Computed values

1T-HfTe2 [P-3m1], -1.6% uniaxial strain along [11-20] | OFR2 | DOS within ~0.2 eV of E_F 0.221 states/eV per atom | average band velocity magnitude at E_F 3.974 10⁵ m/s
NiAs-type vanadium monosulfide | r²SCAN+rVV10 | DOS within ~0.2 eV of E_F 0.745 states/eV per atom | average band velocity magnitude at E_F 3.622 10⁵ m/s
trigonal TiSnTaS6 [P3m1], same cell size and shape as TiSnTaSe6 | r²SCAN+D3(BJ) | DOS within ~0.2 eV of E_F 0.413 states/eV per atom
tetragonal CaScPb6 [P4/mmm] | N12 (remark: doubtful) | DOS within ~0.2 eV of E_F 0.634 states/eV per atom
cubic RuAgP [F-43m] | HSE06 | DOS within ~0.2 eV of E_F 0.406 states/eV per atom | average band velocity magnitude at E_F 7.421 10⁵ m/s
TiPdNiAl [P-6m2] | PBEsol | DOS within ~0.2 eV of E_F 0.732 states/eV per atom
tetragonal ScSbS [P4/nmm], same cell size and shape as ScAsS | WC (remark: doubtful: the k-mesh, or the interpolation on it, may be too coarse) | DOS within ~0.2 eV of E_F 0.092 states/eV per atom
HfCdMg2 [P4/mmm], on the lattice of TiCdMg2 | HSE12+SOC | DOS within ~0.2 eV of E_F 0.383 states/eV per atom | average band velocity magnitude at E_F 6.801 10⁵ m/s